amorphous multicomponent oxide with In, Ga and Zn cations in a mole ratio of 1:3:2, In atom (bonded to 5 O; 3.36 Å from the defect) at interstitial H (charge +1; as a hydroxyl; nearest metals Ga at 2.4 Å, Ga at 2.5 Å, Ga at 2.5 Å, Zn at 2.6 Å and In at 3.1 Å) | HSE06 on r2SCAN geometries (remark: such values missed their lab check, which had only other elements; a learned potential made the glass) | indium-115 quadrupolar coupling C_Q: 306 MHz
α-alumina, Hf–Hf defect pair (Hf_Al–Hf_Al), ground-state configuration in each charge state | HSE06 hybrid DFT (remark: the spin is unsure; not checked against measurements) | (0/-) charge transition level above the VBM: 7.03 eV | rate of change with pressure of ET − EV for the (0/-1) level: 13 meV/GPa | pressure derivative of the (0/-1) level depth below the conduction-band minimum: 38 meV/GPa